Computed values

AlO4W [No. 44] by PET-MAD-S 1.6 (machine-learned potential) → relative energy E_rel (reference: Cmmm ordering) 59.55 meV per atom
GaH6Y [No. 225] by AM05 → bulk modulus 44 GPa
AuCoS2 [No. 166] by DFT-r2SCAN → m_h* (harmonic average over directions) 0.765 m0, VRH shear modulus G 48.55 GPa, aggregate Young's modulus Y (VRH) 128.0 GPa, elastic constant C11 173.5 GPa, elastic constant C12 57.26 GPa
CrFe4Ni3 [C2] by DFT-PBEsol (remark: doubtful) → atomic volume 10.7 Å³/atom
Sc2HfO [P63/mmc] by DFT-r2SCAN → density of states within about 0.2 eV of the Fermi energy 0.805 states/eV per atom
PPbZr2 [No. 194], -1.5% biaxial strain in the (10-10) plane by DFT-r2SCAN → ΔE vs. the undeformed cell 2.638 meV per atom, mean biaxial stress (tension positive) -1.479 GPa
AlB2-type manganese diboride, +3.38% shear strain between [1-100] and [0001] by PBEsol+SOC → density of states within about 0.4 eV of the Fermi energy 0.270 states/eV per atom, largest local spin magnetic moment μ_spin 2.375 μ_B, largest magnitude of the atomic orbital moment μ_L 0.003 μ_B; vs expt.: unstrained MnB2 (P6/mmm): ordered moment = 2.6 μB (for Mn, 77 K)
molybdenum trisulfide [No. 60] by DFT-PBEsol → electron band mass 0.38 m0